Calculated properties

Si vacancy with 4 added H atoms near the HfSiO4/Si(001) interface, interface 1 (HfSiO4 on the upper Si(001) face), 3.1 Å into the Si
functional: HSE
remark: one site in one model; includes a wider rearrangement of the stack; the defect moves or rebonds away from this site; not checked against measurements
binding energy (positive if bound) relative to 4 separate atoms of interstitial H 7.9 Å into the Si (Fermi level at the VBM of Si): 4.94 eV
binding energy (positive if bound) relative to 4 separate atoms of interstitial H 7.9 Å into the Si (Fermi level at mid-gap of Si): 7.19 eV
binding energy (positive if bound) relative to 4 separate atoms of interstitial H 7.9 Å into the Si (Fermi level at the CBM of Si): 6.66 eV